DFT results

compound & symmetry & system & method & result \\
\hline
tetragonal Fe₂PtNi & I4/mmm, No. 139 & neutral missing Ni atom (v(Ni)), periodic cell with 32 atoms & HISS & density of states within about 0.4 eV of the Fermi level 0.308 states/eV per atom; spin polarisation near the Fermi level -41.84 %; net spin moment of the cell 59.54 μB; largest spin moment on one atom 3.384 μB \\
orthorhombic MgPd₅AlGa & Fmm2, No. 42 & - & AM05 & density of states within about 0.4 eV of the Fermi level 0.350 states/eV per atom \\
Rh2Zn4GeSi & P-6m2 & neutral Rh vacancy (next to 3 Ge and 8 Zn), 32-atom cell & r²SCAN & density of states within about 0.4 eV of the Fermi level 0.210 states/eV per atom \\
monoclinic W₂P₃ & C2/m, No. 12 & neutral missing P atom (v(P)) (site 1 of 3), periodic cell with 30 atoms & r²SCAN & density of states within about 0.4 eV of the Fermi level 0.390 states/eV per atom \\